Simulation summary

With ωB97M-V//ωB97X-D3(BJ), we obtain for the gas-phase electron-impact dissociative ionization TaCl3I + e⁻ → Cl⁺ + TaCl2I + 2e⁻ (remark: not checked against measurements; a ground state's spin is unsure) a thermochemical reaction threshold ΔE(0 K) of 17.41 eV.